Task: estimate the MPB, on r2SCAN with the gap of HSE06 result for CaLu$_{2}$Mg$_{2}$Ti$_{3}$O$_{12}$ in I4$_{1}$/acd.
Answer: shortest wavelength with anomalous dispersion in a waveguide 591 nm

Q: What does MPB, on r2SCAN with the gap of HSE06 give for ZnBeSi2N4 in P21?
A: The shortest wavelength with anomalous dispersion in a waveguide is 500 nm.

Q: What does MPB, on r2SCAN with the gap of G₀W₀@r2SCAN give for NaGeB$_{6}$ in Cmce (gap: G0W0)?
A: The shortest wavelength with anomalous dispersion in a waveguide is 538 nm.

Q: What does MPB, on r2SCAN give for double perovskite strontium aluminum tantalate in Fm-3m (gap: own)?
A: The shortest wavelength with anomalous dispersion in a waveguide is 658 nm.

Task: estimate the MPB, on r2SCAN with the gap of HSE06 result for Be$_{5}$Si$_{2}$N$_{6}$ in C2.
Answer: shortest wavelength with anomalous dispersion in a waveguide 474 nm

Q: What does MPB, on r2SCAN with the gap of HSE06 give for AcAlO$_{3}$ in Pm-3m?
A: The shortest wavelength with anomalous dispersion in a waveguide is 480 nm.

Task: estimate the MPB, on r2SCAN with the gap of HSE06 result for calcium silicon nitride in P2$_{1}$2$_{1}$2$_{1}$.
Answer: shortest wavelength with anomalous dispersion in a waveguide 577 nm